Calculated properties

a 6-atom Au cluster on hydroxylated monoclinic HfO2(-111), with 2.3 terminal OH and 2.3 bridging OH per nm², lowest heaped or upright form / r²SCAN+rVV10 / shortest Au-Au distance within the cluster: 2.55 Å / shortest distance to a surface O atom: 2.20 Å / net Bader charge on the cluster: -0.16 e / net Hirshfeld spin moment on the cluster: 0.0 μB / adhesion energy against the free cluster frozen in this shape (positive if bound): 3.31 eV